Computed values

SrO in No. 194 was studied in r2SCAN meta-GGA, where its electron effective mass equals 0.42 m_e. Experiment gives SrO (Fm-3m) an electron mass of 0.77 m_e (polaron, Hall mobility).
Within r2SCAN meta-GGA, Rb2Cd(CO3)2 in No. 166 is found to have a calculated band gap of 3.39 eV.
Within r²SCAN+rVV10, LaAuGe in No. 186 is found to have an ω_p,max of 1.68 eV and a maximum-to-median ratio of the three principal plasma frequencies of 1.0.
Within r²SCAN+D4, LiH in No. 194 is found to have a total magnetic moment per atom of 0.00 μB per atom.
K2Zn2AlAs3 in P63mc was studied in r2SCAN meta-GGA, where its V/N equals 24.7 A^3/atom.
Within r2SCAN meta-GGA, Pb2InSbO6 in No. 146 is found to have an electron effective mass of 0.54 m_e.
Within r2SCAN meta-GGA, ZrRh3Ga2 in No. 164 is found to have a calculated band gap of 0.00 eV.
Within r²SCAN+rVV10, KIn2C4 in P6/mmm is found to have a flat-surface absorptance averaged over the solar spectrum of 53 %, a plasmonic quality factor −ε_1/ε_2 at 633 nm of 0.00, a R(633 nm) of 39 %, a visible light transmission (VLT) at 10 nm film thickness of 37 %, a 633 nm reflectivity contrast between light polarizations of 21 points and a second-highest principal plasma energy divided by the highest of 1.
Within perturbation theory for the dielectric response (r²SCAN), Li2Cd2AsI3 in No. 115 is found to have an electronic dielectric constant used for the polaron calculation of 4.81.
Within r2SCAN meta-GGA, Pd2AuTl in No. 139 is found to have a total magnetic moment per atom of 0.00 μB per atom.
Within r²SCAN+rVV10, LiSrSb in Pnma is found to have an electron effective mass of 0.43 m_e.
Within r2SCAN meta-GGA, Li3NbS4 in P-43m (remark: without LO-TO splitting) is found to have a top zone-centre optical mode of 485 cm-1.